Computed values

Formula	Symmetry	Case	Functional	Remark	Result	expt.
CuBiOTe	P4/nmm	Zn substituting for Cu, 1 in 8	PBEsol	-	lattice constant a 4.010 Å; lattice constant c 9.598 Å; mean distance from the doped site to its 8 nearest neighbours 2.788 Å; change in volume per atom 1.335 %	-
monoclinic AlIn4P2As3	No. 8	-	PBEsol	-	volume 25.9 Å³/atom	-
trigonal SnTiSe	No. 156	substitutional In impurity at the Sn site (InSn), 11.1% In	PBE	-	density of states within about 0.4 eV of the Fermi level 0.622 states/eV per atom	-
tetragonal AlGaLi2Te4	No. 82	neutral antisite Li on the Ga sublattice (LiGa), 32-atom cell, from the pure elements	PBE+D3(BJ)	doubtful: it includes the strain energy of another functional's geometry	defect formation energy 1.24 eV	-
rhombohedral BiSnSbS4	No. 160	-	rVV10	-	volume 25.9 Å³/atom	-
MgCd2ZnS4	P3m1	-	HSE06	-	calculated widest gap near the Fermi level 2.623 eV; calculated gap between filled and empty levels 2.623 eV	-
InTlS2-II(11-20) surface	-	7.7 Å film	PBE	doubtful: it includes the strain energy of another functional's geometry	surface energy 0.14 J/m2	-
rhombohedral ScTlCaN2(11-20) surface	No. 160	6.8 Å film	PBEsol	-	mean distance to the nearest neighbour 2.141 Å; distance between the film's outermost nuclei 5.626 Å; shortest distance between two atoms 1.931 Å	-
Sn2GeSi5	Cm	Al substituting for Si (site 1 of 3), 10% Al	PBEsol	-	lattice constant a 8.134 Å; lattice constant b 8.178 Å; lattice constant c 5.735 Å; mean distance from the doped site to its 4 nearest neighbours 2.493 Å; change in volume per atom 1.253 %	-
GeSi2C2Sn	P3m1	Ga substituting for Ge, 1 in 9	PBE	doubtful	substitution energy 0.01 eV	-
monoclinic TiGeSi2O8	No. 5	-	r²SCAN	-	energy of formation -2.72 eV/atom	-
hexagonal ZnMg3S4	No. 187	substitutional In impurity at the Zn site (InZn), 1 in 4	PBE	doubtful: it includes the strain energy of another functional's geometry	substitution energy 0.95 eV	-
monoclinic InAl5N6(010) surface	No. 12	8.9 Å film	PBE	doubtful: it includes the strain energy of another functional's geometry	surface energy 3.13 J/m2	-
monoclinic Mo3WS5Se3	No. 6	substitutional Re impurity at the Mo site (ReMo) (next to 5 S and 1 Se), 1 in 6	PBE+D3(BJ)	-	calculated widest gap near the Fermi level 0.592 eV; calculated gap between filled and empty levels 0.000 eV	-
α-quartz GeO2	P3221	neutral Ge vacancy, 27-atom cell, Ge-rich	LDA	doubtful: it includes the strain energy of another functional's geometry	defect formation energy 12.83 eV	-
1T-HfS2	No. 164	-	r2SCAN+D3(BJ)-ATM	-	calculated widest gap near the Fermi level 1.405 eV; calculated gap between filled and empty levels 1.405 eV	band gap = 1.96 eV
Al2SbAs	Pmn21	-	PET-OMat-S (machine-learned potential)	-	bulk modulus 57 GPa	-
monoclinic W3NbS4Se4	No. 8	freestanding sheet, 1 layer	r2SCAN+D3(BJ)	-	energy of formation -0.78 eV/atom	-
NbTaC	-	thin (11-20)-oriented layer, about 9 Å thick, with W for the outermost Ta	PBE	-	density of states within about 0.2 eV of the Fermi level 0.735 states/eV per atom	-
trigonal AlGaIn2P4	No. 156	-	PBE	-	energy of formation -0.35 eV/atom	-
tetragonal CdPt5As	No. 123	neutral interstitial Pt (Pt(i)), 28-atom cell	PBE	doubtful: the average over energy may be far from the value at the Fermi level itself, and can even change the other way	density of states within about 0.4 eV of the Fermi level 0.480 states/eV per atom	-
orthorhombic NiIrSi2(010) surface	No. 26	6.0 Å film	PBE	-	surface energy 2.62 J/m2	-
trigonal In2NP(11-20) surface	No. 156	5.7 Å film	PBEsol	-	electron affinity 4.63 eV	-
tetragonal CoFeO2	No. 123	-	PBEsol	not the ground state	elastic constant C13 149.9 GPa; elastic constant C33 291.5 GPa; elastic constant C44 8.54 GPa; largest spin moment on one atom 3.697 μB; Poisson's ratio (Hill average) 0.461	-